Relaxed structures from a DFT study of interstitial O near the interface of amorphous Al2O3 on amorphous In3GaZn2O8

They can include metastable forms and reference structures, such as a clean host or a free molecule. Learned potentials proposed many of the starting structures, and made any amorphous part.

A periodic cell (Al52Ga10In30O159Zn20), relaxed in HSE06:
271
Lattice="11 0 0 0 11 0 0 0 26.1985" pbc="T T T"
O 0.856 4.83 0.014
O 0.291 10.062 0.19
O 7.516 9.431 0.265
In 8.227 3.523 0.379
O 5.411 7.067 0.377
Zn 3.605 0.298 0.748
Zn 6.882 0.209 0.776
In 2.471 3.688 0.867
Ga 5.677 5.237 1.009
O 9.056 5.232 1.026
O 6.041 3.213 1.143
In 3.409 7.424 1.106
O 1.277 7.766 1.123
In 9.382 9.168 1.082
In 10.863 6.224 1.282
O 3.814 5.179 1.445
Zn 0.003 2.152 1.612
O 9.146 2.251 1.68
O 3.276 9.624 1.717
O 3.351 1.926 1.92
Zn 1.334 9.741 1.971
O 5.866 0.111 2.419
O 9.411 7.518 2.372
O 1.2 3.41 2.523
O 0.852 0.635 2.647
O 8.858 10.509 2.606
O 6.434 5.724 2.72
In 5.352 2.106 2.765
Zn 8.378 5.692 2.786
O 3.893 7.253 3.136
Ga 2.277 1.611 3.469
Zn 8.874 2.665 3.523
Zn 4.168 5.18 3.452
O 0.532 6.395 3.496
In 4.212 9.451 3.588
O 0.23 9.332 3.654
Ga 10.294 10.97 3.656
O 7.152 1.947 3.948
O 9.408 4.464 4.011
Ga 10.202 7.663 4.086
In 7.235 10.695 4.147
O 4.738 3.488 4.17
O 6.096 8.938 4.203
O 3.489 0.349 4.281
In 0.627 4.364 4.309
Zn 2.272 7.046 4.251
O 10.044 1.482 4.622
In 6.403 6.921 4.598
O 2.644 5.232 4.824
O 1.788 2.527 5.005
O 8.525 7.118 4.955
O 2.908 8.638 5.21
Zn 1.167 9.425 5.41
O 8.89 10.175 5.528
In 6.298 2.876 5.612
O 6.846 4.992 5.663
O 10.833 8.011 5.87
Zn 4.316 0.508 6.022
O 6.361 0.482 5.992
In 8.946 4.949 6.057
In 3.084 3.861 6.244
O 0.089 4.83 6.268
O 5.138 6.913 6.26
In 9.155 1.053 6.492
Zn 1.177 1.544 6.6
O 4.516 2.385 6.619
O 8.102 2.942 6.753
In 8.9 8.39 6.811
O 1.129 10.609 6.879
Zn 0.365 6.53 7.085
In 3.866 8.237 7.105
Zn 5.845 5.449 7.305
O 10.592 2.018 7.53
O 9.331 6.39 7.624
O 4.313 10.265 7.57
O 2.121 2.811 7.81
O 1.77 7.734 7.867
O 7.183 8.724 7.912
In 6.435 10.743 7.994
O 4.157 4.702 8.078
Ga 0.925 9.441 8.248
O 8.361 0.534 8.394
In 4.01 2.514 8.713
O 10.171 9.11 8.776
O 5.964 1.703 8.937
In 7.78 2.768 8.857
O 6.814 4.811 8.91
In 0.364 2.992 9.149
Zn 8.629 5.577 9.249
O 4.38 7.995 9.187
O 9.429 3.83 9.725
Zn 2.243 7.501 9.821
In 6.554 8.109 9.812
O 1.834 9.615 9.847
In 3.976 10.055 9.843
O 3.312 1.004 9.957
In 4.778 5.22 10.039
O 6.09 10.13 10.136
In 9.27 0.095 10.193
O 10.909 1.272 10.345
Ga 10.12 8.054 10.344
O 1.788 3.789 10.42
O 8.477 7.189 10.392
O 0.489 6.907 10.628
Zn 1.575 0.436 10.676
O 4.584 3.266 10.712
Zn 5.944 1.656 10.931
O 7.972 1.682 10.893
O 3.183 6.335 11.053
O 5.98 6.514 11.118
O 9.822 9.517 11.514
Ga 2.964 2.865 11.604
In 9.192 2.979 11.918
In 1.384 5.357 11.866
O 3.729 9.536 12.012
Zn 7.83 6.438 12.157
O 2.12 1.377 12.31
In 4.473 7.482 12.299
O 10.833 3.997 12.447
O 7.947 4.575 12.631
O 5.353 1.225 12.69
O 6.215 8.539 12.736
Zn 5.518 10.334 12.803
O 2.906 4.19 12.867
O 10.05 1.43 13.322
Ga 9.923 8.986 13.305
O 8.693 7.605 13.501
Ga 0.87 1.476 13.62
O 0.629 8.413 13.737
In 2.474 9.463 13.669
O 0.85 5.712 13.985
O 3.407 7.537 14.016
Ga 5.913 2.047 14.207
Al 10.963 4.238 14.169
O 5.677 3.89 14.256
Al 7.509 4.227 14.302
O 7.724 2.428 14.436
Zn 3.845 4.487 14.424
In 7.133 8.534 14.598
O 1.377 10.986 14.573
O 0.977 2.925 14.75
O 6.384 10.493 14.662
O 9.437 9.957 14.822
Al 0.754 7.116 14.949
O 9.465 4.494 15.077
In 9.167 1.107 15.219
O 7.288 5.701 15.376
O 3.075 9.4 15.726
O 5.27 1.596 15.935
O 4.061 5.796 15.943
O 10.21 7.277 15.854
Al 3.643 7.652 15.868
O 5.634 7.691 15.942
Al 8.98 5.99 15.96
O 1.927 6.896 16.21
Al 6.177 0.091 16.284
O 3.034 3.567 16.319
Al 9.777 8.984 16.302
Al 1.841 10.553 16.288
Al 5.778 5.876 16.416
Al 1.254 2.682 16.518
O 8.087 8.489 16.607
O 10.419 2.1 16.679
O 7.856 0.427 16.78
Al 2.403 5.24 16.754
O 2.075 1.18 16.885
O 0.296 9.735 16.941
Al 4.559 2.881 16.978
O 0.683 4.358 17.062
O 5.747 4.201 17.241
O 5.513 9.871 17.348
Al 9.79 3.617 17.368
O 8.91 5.201 17.542
Al 6.537 8.31 17.474
O 8.064 2.913 17.775
O 3.867 7.797 17.869
O 6.637 6.433 17.973
Al 7.293 4.481 18.099
O 2.574 10.289 18.189
Al 7.917 1.268 18.332
Al 4.098 9.47 18.313
O 4.208 2.044 18.467
O 2.555 5.377 18.513
Al 2.54 1.167 18.731
Al 0.85 9.641 18.683
O 1.434 2.616 18.813
Al 2.787 7.037 19.033
O 6.474 0.659 19.146
Al 1.088 4.416 19.075
O 10.201 3.531 19.167
O 1.358 8.033 19.217
O 6.839 8.604 19.213
O 9.324 0.918 19.35
O 10.164 9.118 19.277
O 0.78 0.251 19.546
Al 10.88 1.891 19.519
O 0.025 5.794 19.455
Al 7.216 6.906 19.672
O 7.535 4.707 19.852
Al 10.662 7.471 19.92
Al 5.069 1.549 19.977
Al 9.428 5.067 19.953
O 8.914 6.837 20.042
O 4.532 9.579 20.031
Al 9.451 10.384 20.237
Al 6.319 10.023 20.259
O 3.32 0.947 20.434
O 3.505 6.849 20.64
O 1.755 4.349 20.922
O 6.028 6.398 20.874
O 5.93 2.844 20.968
O 7.939 10.226 21.037
Al 6.204 4.639 21.226
O 0.386 1.943 21.271
Al 0.921 0.237 21.445
O 5.582 0.415 21.395
Al 3.761 10.465 21.439
O 2.017 9.861 21.51
O 9.844 4.65 21.639
Al 2.895 5.518 21.588
O 0.113 7.467 21.645
Al 4.931 7.515 21.746
O 10.371 10.447 21.723
O 4.371 4.601 21.972
O 6.124 8.832 21.97
Al 1.3 3.129 22.109
Al 6.505 1.708 22.295
Al 1.675 8.204 22.365
Al 0.093 5.786 22.525
O 3.545 8.42 22.616
Al 7.521 9.615 22.621
O 8.156 2.316 22.708
O 7.165 4.84 22.807
O 1.873 6.338 22.778
O 2.732 2.427 22.955
Al 8.821 4.129 22.996
Al 4.15 3.425 23.234
O 3.969 10.952 23.261
O 0.993 0.465 23.408
O 0.621 4.072 23.401
Al 10.389 9.991 23.395
O 5.095 6.708 23.531
O 8.917 8.902 23.462
O 7.021 0.105 23.568
O 5.521 2.405 23.681
Al 2.639 0.882 23.846
O 9.766 5.903 23.752
O 0.7 8.844 23.86
Al 6.444 5.764 24.145
Al 8.52 1.492 24.245
Al 4.075 7.994 24.218
Al 5.383 10.831 24.311
Al 9.164 7.379 24.398
O 9.801 0.305 24.538
O 9.331 3.367 24.628
O 3.83 4.362 24.702
O 7.468 7.086 24.819
O 5.328 9.137 24.839
Al 0.065 3.777 25.022
Al 0.525 0.554 25.292
O 2.756 7.978 25.341
O 2.338 0.512 25.509
O 3.884 3.155 25.539
O 6.428 4.586 25.482
O 7.44 1.795 25.626
Al 5.708 2.589 25.564
Al 0.972 8.443 25.607
O 5.187 0.766 25.814
O 10.197 7.753 25.792
Al 6.491 8.201 25.802
O 0.451 2.242 25.863

A periodic cell (Al52Ga10In30O159Zn20), relaxed in HSE06:
271
Lattice="11 0 0 0 11 0 0 0 26.1985" pbc="T T T"
In 8.411 3.472 0.249
O 0.322 10.007 0.248
O 7.511 9.418 0.284
O 5.448 7.053 0.355
In 2.466 3.816 0.545
Zn 6.852 0.183 0.814
Zn 3.553 0.378 0.767
Ga 5.712 5.213 0.986
O 9.211 5.195 0.961
O 6.012 3.216 1.107
In 3.439 7.423 1.103
In 9.372 9.111 1.149
O 1.32 7.768 1.204
O 3.836 5.186 1.394
In 0.058 6.073 1.471
O 3.282 9.682 1.731
O 9.094 2.28 1.758
Zn 10.982 2.339 1.814
O 3.281 2.039 1.923
Zn 1.337 9.723 1.986
O 0.975 3.968 2.212
O 9.442 7.463 2.434
O 5.835 0.136 2.45
O 8.85 10.506 2.623
O 0.855 0.743 2.678
In 5.347 2.152 2.743
O 6.488 5.716 2.683
Zn 8.421 5.681 2.666
O 3.938 7.259 3.131
Zn 4.127 5.16 3.389
Ga 2.368 1.525 3.492
Ga 10.294 0.034 3.633
Zn 8.809 2.74 3.572
O 0.574 6.495 3.626
In 4.265 9.455 3.562
O 0.228 9.4 3.669
O 7.117 1.956 3.968
O 9.421 4.522 4.009
Ga 10.192 7.71 4.143
O 4.736 3.512 4.173
O 6.139 8.934 4.177
In 7.242 10.713 4.172
O 3.532 0.334 4.313
In 0.646 4.425 4.292
Zn 2.335 7.09 4.289
O 10.013 1.52 4.627
In 6.429 6.909 4.567
O 2.669 5.254 4.809
O 1.769 2.585 4.881
O 8.529 7.162 5.032
O 2.953 8.684 5.221
Zn 1.196 9.46 5.404
In 6.294 2.9 5.624
O 8.872 10.198 5.563
O 6.853 5.007 5.655
O 10.838 8.088 5.919
O 6.366 0.483 6.02
Zn 4.34 0.502 6.059
In 8.957 5.003 6.052
In 3.111 3.886 6.215
O 0.105 4.861 6.265
O 5.176 6.952 6.259
In 9.139 1.075 6.497
Zn 1.158 1.598 6.529
O 4.511 2.392 6.609
O 8.099 2.97 6.756
In 8.892 8.423 6.847
O 1.169 10.659 6.869
Zn 0.375 6.566 7.08
In 3.895 8.256 7.122
Zn 5.864 5.484 7.302
O 10.598 2.041 7.505
O 9.353 6.415 7.648
O 4.321 10.283 7.609
O 2.123 2.833 7.752
O 1.792 7.766 7.866
O 7.193 8.755 7.977
In 6.443 10.764 8.026
O 4.171 4.718 8.064
Ga 0.937 9.475 8.227
O 8.366 0.566 8.407
In 4 2.54 8.702
O 10.187 9.15 8.791
O 5.957 1.727 8.932
In 7.777 2.79 8.858
O 6.821 4.834 8.909
In 0.368 3.009 9.12
O 4.388 8.021 9.215
Zn 8.636 5.598 9.255
O 9.435 3.844 9.719
Zn 2.257 7.522 9.819
O 1.832 9.647 9.839
In 6.559 8.147 9.872
In 3.966 10.092 9.856
O 3.292 1.051 9.969
In 4.797 5.231 10.03
In 9.274 0.103 10.196
O 6.078 10.173 10.18
O 10.893 1.31 10.346
Ga 10.137 8.071 10.344
O 1.802 3.785 10.39
O 8.493 7.206 10.408
O 0.506 6.924 10.628
Zn 1.549 0.451 10.675
O 4.594 3.281 10.705
Zn 5.949 1.676 10.93
O 7.97 1.692 10.893
O 3.191 6.335 11.046
O 5.992 6.513 11.13
O 9.831 9.531 11.521
Ga 2.97 2.842 11.577
In 1.399 5.351 11.848
In 9.214 2.98 11.892
O 3.725 9.541 12.012
Zn 7.849 6.426 12.156
O 2.109 1.372 12.312
In 4.475 7.488 12.289
O 10.852 3.995 12.432
O 7.954 4.562 12.618
O 5.344 1.237 12.688
O 6.222 8.55 12.712
Zn 5.527 10.346 12.779
O 2.898 4.165 12.852
O 10.046 1.439 13.328
Ga 9.92 8.99 13.308
O 8.692 7.606 13.505
Ga 0.868 1.478 13.626
O 0.625 8.411 13.736
In 2.471 9.462 13.663
O 0.864 5.705 13.982
O 3.413 7.536 14.008
Ga 5.906 2.057 14.204
O 5.681 3.9 14.249
Al 10.965 4.236 14.155
Al 7.526 4.223 14.294
Zn 3.849 4.496 14.391
O 7.715 2.425 14.455
In 7.124 8.527 14.589
O 1.367 10.978 14.569
O 6.378 10.482 14.654
O 0.96 2.922 14.766
O 9.434 9.957 14.829
Al 0.748 7.111 14.941
O 9.457 4.503 15.037
In 9.161 1.108 15.222
O 7.288 5.692 15.375
O 3.074 9.395 15.722
O 5.256 1.586 15.925
O 4.056 5.784 15.924
O 10.209 7.267 15.857
Al 3.642 7.646 15.858
O 5.631 7.677 15.938
Al 8.981 5.976 15.952
O 1.925 6.896 16.199
Al 6.168 0.082 16.27
O 3.015 3.559 16.325
Al 9.771 8.974 16.302
Al 1.833 10.542 16.276
Al 5.773 5.855 16.402
Al 1.243 2.675 16.536
O 8.08 8.48 16.609
O 10.406 2.094 16.699
Al 2.397 5.237 16.734
O 7.841 0.422 16.783
O 2.064 1.165 16.878
O 0.297 9.72 16.937
Al 4.542 2.869 16.969
O 0.665 4.357 17.091
O 5.739 4.182 17.234
O 5.514 9.864 17.347
Al 9.789 3.603 17.409
O 8.912 5.184 17.535
Al 6.53 8.293 17.471
O 8.057 2.9 17.798
O 3.875 7.79 17.865
O 6.628 6.404 17.97
Al 7.285 4.47 18.095
O 2.57 10.275 18.189
Al 7.901 1.252 18.337
Al 4.098 9.464 18.309
O 4.193 2.018 18.455
O 2.561 5.38 18.484
Al 2.525 1.143 18.724
Al 0.856 9.625 18.676
O 1.412 2.592 18.787
Al 2.813 7.019 19.04
Al 1.132 4.401 19.082
O 6.466 0.638 19.169
O 10.183 3.52 19.209
O 1.369 8.009 19.214
O 6.817 8.566 19.216
O 10.165 9.105 19.255
O 9.313 0.902 19.355
O 0.776 0.237 19.548
Al 10.872 1.874 19.52
O 0.067 5.749 19.601
Al 7.208 6.865 19.669
O 7.529 4.693 19.854
Al 10.667 7.467 19.908
Al 5.04 1.517 19.961
Al 9.415 5.051 19.99
O 8.921 6.823 19.993
O 4.518 9.579 20.031
Al 9.443 10.36 20.226
Al 6.308 9.986 20.266
O 3.313 0.93 20.435
O 3.589 6.77 20.616
O 1.922 4.265 20.827
O 5.907 2.839 20.932
O 6.049 6.348 20.913
O 7.933 10.195 21.037
O 0.392 1.944 21.276
Al 6.201 4.603 21.256
O 5.566 0.387 21.419
Al 0.904 0.23 21.452
O 2.008 9.86 21.521
Al 3.751 10.447 21.465
Al 2.961 5.459 21.599
O 0.088 7.543 21.631
O 9.719 4.717 21.719
Al 4.936 7.482 21.75
O 10.361 10.431 21.707
O 6.133 8.784 21.927
Al 1.376 3.125 22.053
Al 6.451 1.711 22.242
O 4.363 4.55 22.236
Al 0.137 5.858 22.412
Al 1.692 8.219 22.368
O 3.584 8.435 22.598
Al 7.539 9.504 22.598
O 8.148 2.137 22.742
O 1.925 6.404 22.653
O 7.171 4.742 22.804
Al 8.742 3.867 22.924
O 2.718 2.392 22.976
O 0.742 4.25 23.178
O 3.917 10.947 23.305
O 0.94 0.401 23.43
O 8.951 8.8 23.389
Al 10.417 9.896 23.357
Al 4.112 3.33 23.484
O 5.128 6.706 23.556
O 7.02 10.942 23.622
O 5.556 2.305 23.665
Al 2.564 0.874 23.882
O 10.225 6.066 23.936
O 0.729 8.796 23.891
Al 6.505 5.752 24.12
Al 8.331 1.097 24.215
Al 4.087 7.998 24.22
Al 5.34 10.833 24.343
O 9.748 0.118 24.534
Al 9.258 7.388 24.459
O 9.403 3.682 24.556
Al 0.025 4.52 24.76
O 7.538 7.063 24.788
O 5.335 9.129 24.842
Al 0.457 0.419 25.323
O 3.986 3.396 25.253
O 2.776 7.968 25.35
O 0.917 2.911 25.426
O 6.446 4.584 25.444
O 2.26 0.587 25.552
O 7.474 1.772 25.598
Al 5.684 2.638 25.564
Al 0.962 8.346 25.662
O 5.172 0.785 25.838
Al 6.523 8.183 25.777
O 10.169 7.828 25.873
O 1.062 5.341 25.964
O 0.017 1.992 26.062

A periodic cell (Al52Ga10In30O159Zn20, charge -2), relaxed in HSE06:
271
Lattice="11 0 0 0 11 0 0 0 26.1985" pbc="T T T"
O 5.358 7.138 0.246
O 0.218 10.068 0.177
O 7.512 9.418 0.251
In 8.252 3.542 0.438
O 10.094 4.528 0.522
Zn 6.881 0.231 0.725
Zn 3.6 0.353 0.686
In 2.701 3.716 0.715
Ga 5.764 5.262 0.76
O 5.944 3.181 1.048
O 7.574 5.379 1.017
In 3.412 7.444 1.031
O 1.285 7.823 1.085
In 9.357 9.067 1.087
In 0.066 6.145 1.283
O 3.988 5.222 1.43
Zn 10.962 2.495 1.536
O 9.116 2.158 1.722
O 3.278 9.711 1.656
O 3.396 1.965 1.874
Zn 1.352 9.793 1.904
O 9.456 7.356 2.336
O 5.914 0.122 2.429
O 0.861 0.719 2.539
O 1.316 3.508 2.473
O 8.858 10.403 2.635
In 5.384 2.135 2.735
Zn 8.155 5.783 2.799
O 3.817 7.427 3.049
O 6.258 5.971 3.222
Ga 2.273 1.68 3.372
Zn 4.422 5.273 3.427
Ga 10.345 0.066 3.474
Zn 8.904 2.716 3.535
O 0.608 6.444 3.497
In 4.226 9.517 3.517
O 0.234 9.377 3.609
O 7.177 1.989 3.942
O 9.391 4.55 3.925
Ga 10.237 7.677 4.062
O 4.752 3.46 4.213
Zn 2.347 7.09 4.244
In 7.268 10.743 4.164
O 3.462 0.395 4.262
In 0.699 4.427 4.255
O 6.027 9.091 4.411
O 10.043 1.454 4.599
O 2.757 5.282 4.791
O 1.785 2.551 4.948
In 6.436 7.108 4.878
O 8.584 7.186 5.028
O 2.954 8.671 5.254
Zn 1.202 9.468 5.342
In 6.357 2.899 5.627
O 8.829 10.171 5.64
O 6.887 5.002 5.852
O 10.896 8.044 5.854
Zn 4.355 0.53 5.976
O 6.388 0.566 6.015
In 8.979 5.005 6.015
In 3.183 3.805 6.084
O 0.1 4.858 6.202
In 9.194 1.044 6.488
Zn 1.234 1.548 6.55
O 5.218 6.993 6.529
O 4.57 2.397 6.652
O 8.19 2.932 6.755
In 8.966 8.424 6.862
O 1.207 10.61 6.859
Zn 0.418 6.548 7.044
In 3.849 8.321 7.152
Zn 5.865 5.421 7.438
O 10.67 1.911 7.557
O 4.333 10.344 7.607
O 2.155 2.87 7.73
O 9.408 6.417 7.651
O 1.789 7.746 7.9
O 7.239 8.777 7.996
In 6.455 10.783 7.992
O 4.2 4.704 8.201
Ga 0.959 9.46 8.23
O 8.377 0.567 8.415
In 4.015 2.572 8.712
In 7.809 2.767 8.848
O 10.208 9.144 8.797
O 5.968 1.724 8.953
O 6.882 4.775 9.027
In 0.419 2.987 9.107
Zn 8.684 5.582 9.245
O 4.343 8.102 9.282
O 9.496 3.824 9.7
Zn 2.311 7.518 9.84
O 1.838 9.671 9.846
In 6.552 8.165 9.856
In 3.976 10.155 9.871
O 3.259 1.102 10.002
In 4.853 5.176 10.138
In 9.284 0.086 10.187
O 6.088 10.193 10.194
Ga 10.163 8.052 10.345
O 10.876 1.33 10.406
O 1.835 3.743 10.411
O 8.516 7.197 10.402
Zn 1.519 0.433 10.699
O 0.549 6.927 10.652
O 4.636 3.237 10.78
Zn 5.989 1.667 10.949
O 7.991 1.674 10.905
O 3.223 6.313 11.091
O 6.011 6.552 11.147
O 9.849 9.516 11.523
Ga 2.991 2.771 11.588
In 1.437 5.32 11.849
In 9.259 2.965 11.852
O 3.712 9.565 12.042
Zn 7.866 6.405 12.136
O 2.108 1.314 12.348
In 4.471 7.521 12.299
O 10.865 4 12.426
O 7.956 4.535 12.588
O 5.346 1.236 12.711
O 6.213 8.572 12.737
Zn 5.517 10.355 12.81
O 2.9 4.104 12.867
O 10.04 1.431 13.341
Ga 9.916 8.97 13.308
O 8.681 7.592 13.499
Ga 0.856 1.451 13.645
O 0.623 8.404 13.748
In 2.464 9.468 13.695
O 0.881 5.695 13.982
O 3.406 7.539 14.024
Al 10.974 4.23 14.149
Ga 5.899 2.051 14.233
O 5.678 3.894 14.243
Al 7.528 4.212 14.269
Zn 3.831 4.462 14.413
O 7.705 2.42 14.475
In 7.119 8.524 14.6
O 1.35 10.967 14.617
O 6.368 10.48 14.687
O 0.968 2.913 14.751
O 9.424 9.939 14.827
Al 0.75 7.096 14.945
O 9.448 4.51 14.989
In 9.145 1.095 15.229
O 7.274 5.688 15.345
O 10.199 7.258 15.842
O 3.051 9.376 15.754
O 4.04 5.764 15.935
Al 8.969 5.967 15.922
Al 3.625 7.622 15.877
O 5.615 7.659 15.938
O 5.245 1.576 15.952
O 1.911 6.872 16.215
Al 6.157 0.071 16.311
O 3.012 3.54 16.329
Al 9.762 8.961 16.305
Al 1.816 10.527 16.328
Al 5.765 5.836 16.392
Al 1.234 2.668 16.519
O 8.069 8.465 16.606
O 10.4 2.093 16.672
O 7.842 0.401 16.791
Al 2.372 5.212 16.764
O 2.029 1.162 16.919
Al 4.529 2.854 17.002
O 0.27 9.705 16.968
O 0.659 4.337 17.053
O 5.733 4.166 17.229
O 5.482 9.83 17.346
Al 9.789 3.595 17.4
O 8.894 5.165 17.491
Al 6.515 8.268 17.47
O 8.052 2.886 17.782
O 3.846 7.746 17.886
O 6.628 6.386 17.951
Al 7.284 4.455 18.083
O 2.546 10.256 18.195
Al 7.886 1.246 18.345
Al 4.067 9.425 18.316
O 4.161 2.022 18.484
O 2.541 5.34 18.521
Al 0.839 9.62 18.72
Al 2.493 1.145 18.767
O 1.415 2.62 18.855
O 6.428 0.631 19.116
Al 1.095 4.404 19.143
Al 2.778 6.986 19.078
O 10.173 3.516 19.183
O 1.354 8 19.227
O 6.8 8.544 19.203
O 9.304 0.906 19.347
O 10.159 9.099 19.302
O 0 5.776 19.424
O 0.759 0.26 19.545
Al 10.853 1.889 19.552
Al 7.186 6.846 19.672
O 7.538 4.685 19.835
Al 10.646 7.443 19.926
Al 5.02 1.498 19.989
Al 9.42 5.049 19.976
O 8.89 6.814 20.04
O 4.486 9.5 20.034
Al 9.428 10.374 20.241
Al 6.279 9.958 20.27
O 3.286 0.875 20.437
O 3.479 6.751 20.686
O 5.953 6.31 20.829
O 5.881 2.819 20.935
O 1.726 4.377 20.998
O 7.909 10.205 20.998
Al 6.211 4.57 21.23
O 0.349 1.963 21.294
O 5.551 0.356 21.366
Al 0.879 0.254 21.471
O 1.916 9.833 21.468
Al 3.686 10.366 21.47
O 9.88 4.633 21.637
O 0.103 7.423 21.636
Al 2.902 5.478 21.75
Al 4.904 7.505 21.694
O 10.319 10.476 21.727
O 6.159 8.766 21.888
Al 1.205 3.164 22.197
Al 6.515 1.641 22.26
O 4.309 4.53 22.29
Al 1.618 8.214 22.368
O 3.549 8.523 22.515
O 8.131 2.327 22.635
Al 0.101 5.783 22.578
Al 7.505 9.609 22.606
O 7.193 4.877 22.724
O 1.875 6.401 22.852
O 2.627 2.413 22.976
Al 8.829 4.154 22.987
O 3.883 10.956 23.256
O 0.93 0.43 23.394
O 5.021 6.779 23.447
Al 10.371 10.067 23.421
O 7 0.097 23.484
Al 4.071 3.281 23.5
O 0.595 4.159 23.489
O 8.908 8.94 23.464
O 5.482 2.205 23.623
O 9.718 5.926 23.722
O 0.645 8.849 23.836
Al 2.554 0.874 23.866
Al 6.371 5.793 24.008
Al 8.577 1.657 24.239
Al 4.068 8.119 24.152
Al 5.368 10.955 24.236
Al 9.131 7.399 24.376
O 9.313 3.355 24.54
O 9.77 0.376 24.553
O 7.412 7.099 24.705
O 5.363 9.217 24.721
Al 0.042 4.003 25.227
O 6.042 4.528 25.156
O 3.863 3.135 25.258
O 2.749 8.097 25.276
Al 0.452 0.628 25.364
O 2.257 0.495 25.517
Al 5.646 2.611 25.517
O 7.433 1.854 25.591
Al 0.944 8.472 25.579
Al 6.475 8.243 25.709
O 5.201 0.749 25.811
O 0.466 2.333 25.838
O 10.175 7.727 25.775
O 1.382 5.039 26.034
